YbTi8O6 (P2/m), (102) surface; r2SCAN; γ_surf: 1.45 J/m²
GaIr2O6 (P42/mnm), (100) surface; r2SCAN; γ_surf: 1.96 J/m²